Computed values

formula  case  theory  remark  net per-cycle Si growth at 100 °C [atoms/nm²]  net per-cycle Ti growth at 100 °C [atoms/nm²]  net per-cycle Si growth at 200 °C [atoms/nm²]  net per-cycle Ti growth at 200 °C [atoms/nm²]  net per-cycle Si growth at 300 °C [atoms/nm²]  net per-cycle Ti growth at 300 °C [atoms/nm²]
thermal ALD of TiSi on Si-terminated TiSi(210) (axes b < c < a) from TiI4, then SiH4, then H2  doses: 10 Pa for 2 s then 100 Pa for 10 s then 100 Pa for 10 s, with 5 s purges  a mean-field microkinetic model on RPBE//rev-vdW-DF2 (worse than guessing on published processes)  this model missed its lab check; some by-products' volatility is assumed; no growth of TiSi; that may be false, as this functional puts deposition too far uphill  0.00  0.00  0.00  0.00  0.00  0.00